DFT results

Si–N bond cleavage by HF together with H3O⁺ in the silicon nitride cluster model Si(NH2)3-NH2 in aqueous solution, 3 further explicit waters, etchant at 1 mol/L, its parts already together, associative path; DLPNO-CCSD(T)/CBS//B3LYP-D4 plus ωB97M-V/SMD solvation (remark: this method missed its lab check); Gibbs free energy of the product complex relative to the separated reactants at 25 °C -218.2 kJ/mol
silicon nitride Si-N scission by HF2⁻ with NH4⁺ (aqueous, cluster model Si(OH)3-N(SiH3)2), 3 further explicit waters, etchant at 1 mol/L, its parts already together, associative path; ωB97M-V/SMD//B3LYP-D4 (remark: this method missed its lab check); Gibbs free energy of the product complex relative to the separated reactants at 25 °C -17.1 kJ/mol
silicon nitride Si-N scission by OH⁻ with N(CH3)4⁺ (aqueous, cluster model Si(NH2)2(OH)-NHSiH3), 3 further explicit waters, etchant at 1 mol/L, its parts already together, associative path; ωB97M-V/C-PCM//B3LYP-D4 (remark: this method missed its lab check); Gibbs free energy of the product complex relative to the separated reactants at 25 °C -35.7 kJ/mol
the aqueous cleavage of the Si-Si bond of Si(OH)F2-SiH3 (a cluster model of silicon) by HF, 3 further explicit waters, etchant at 1 mol/L, associative path; LC-ωPBE-D3(BJ)/SMD//B3LYP-D4 (remark: this method missed its lab check); Gibbs free energy of the product complex relative to the separated reactants at 25 °C -81.2 kJ/mol
F⁻ attack on a TiF3-OTi(OH)3 cluster representing TiO2 with Ti–O bond rupture in aqueous medium, 3 further explicit waters, etchant at 1 mol/L, a path on which the metal first binds the new group; ωB97M-V/SMD//B3LYP-D4 (remark: this method missed its lab check; includes the metal's uptake of water; the metal may hold too few waters; forms with a further bridge, which can be much lower, were left out); Gibbs free energy of the product complex relative to the separated reactants at 25 °C -27.4 kJ/mol
Si–N bond cleavage by aqueous OH⁻ in the silicon nitride cluster model Si(OH)3-NHSiF3, 3 further explicit waters, etchant at 1 mol/L, associative path; LC-ωPBE-D3(BJ)/SMD//B3LYP-D4 (remark: this method missed its lab check); Gibbs free energy of the product complex relative to the separated reactants at 25 °C -30.5 kJ/mol
the aqueous cleavage of the Si-Si bond of Si(SiH3)2(OH)-SiH3 (a cluster model of silicon) by water, 4 further explicit waters, in pure water, associative path; LC-ωPBE-D3(BJ)/SMD//B3LYP-D4 (remark: this method missed its lab check); Gibbs free energy of the product complex relative to the separated reactants at 25 °C -60.9 kJ/mol
aqueous cleavage of the Si-P bond of SiH2(OH)-PH2 (a cluster model of phosphorus-doped silicon) by F⁻, 3 further explicit waters, etchant at 1 mol/L, associative path; DLPNO-CCSD(T)/CBS//B3LYP-D4 plus ωB97M-V/SMD solvation (remark: this method missed its lab check); Gibbs free energy of the product complex relative to the separated reactants at 25 °C -40.9 kJ/mol